| compound | theory | remark | result |
|---|---|---|---|
| Pm-3m KZnF3(110) on a Fd-3m Si(110) substrate, lattice match 3 | r2SCAN+rVV10 | - | work of separation (WoS) 1.66 J/m²; shortest interfacial contact distance 1.66 Å; potential step due to the interface dipole 0.222 eV |
| R3m InSe(0001) with an Im-3m W(111) overlayer, lattice match 2 | r2SCAN+rVV10 with HSE06 band edges | this method failed a lab check: a barrier's change between two metals on one substrate | Schottky barrier Φn 0.611 eV; Schottky barrier Φp 0.513 eV |
| SrHfO3/Sr0.5Pb0.5HfO3 heterostructure on a (001) SrHfO3 substrate | a dielectric-dependent hybrid with spin–orbit coupling | - | valence band lineup (SrHfO3 measured from Sr0.5Pb0.5HfO3) -1.23 eV; theoretical band gap of SrHfO3 6.44 eV; theoretical band gap of Sr0.5Pb0.5HfO3 4.24 eV |
| I4/mmm Li2CN2(101) on I41/amd CaCrO4(101) | r2SCAN+rVV10 | - | work of separation (WoS) 0.691 J/m²; shortest interfacial contact distance 2.00 Å; potential step due to the interface dipole 0.915 eV |